Task: estimate the r2SCAN+rVV10 result for a (1 1 1)-oriented surface of orthorhombic IrV.
Answer: E_vac − EF 4.59 eV